| Crystal | Space group | System | Theory | Remark | Result |
|---|---|---|---|---|---|
| amorphous phase of In-Ga-Zn-O with 2:1:2 cation stoichiometry | - | Ga atom (bonded to 5 O; 3.89 Å from the defect) at interstitial H (charge +1; as a hydroxyl; nearest metals Ga at 2.4 Å, Zn at 2.4 Å, Ga at 2.9 Å, Zn at 3.0 Å and In at 3.3 Å) | LAK on r2SCAN geometries | such values missed their lab check; a learned potential made the glass | quadrupole coupling C_Q of ⁷¹Ga -18.1 MHz |
| monoclinic zirconium dioxide | P2<sub>1</sub>/c | Mn replacing Zr (Mn<sub>Zr</sub>), charge +2, spin 1/2, about C1 symmetry, nucleus: Mn with 6 O at 1.84 to 2.00 Å, part of the defect and with the most spin | r2SCAN on HSE06 geometries | the ground state is unsure; may be spin-contaminated | net spin on the atom (in its Voronoi cell) 2.850 electrons |
| Pd2In | Pnma | - | DFT (PBEsol) | - | lattice constant a 5.6242 Å; lattice constant b 4.179 Å; lattice constant c 8.2518 Å |
| alpha-aluminum oxide | - | F-La pair (F<sub>O</sub>–La<sub>Al</sub>), in its lowest form at each charge | DFT (r2SCAN) | its two charges lie on unlike sites or axes; not checked against measurements | transition level above valence band (+1/-1) 6.17 eV; pressure coefficient of the transition level's height above the valence band (+1/-1) 8 meV/GPa; pressure coefficient of the transition level's depth below the conduction band (+1/-1) 42 meV/GPa |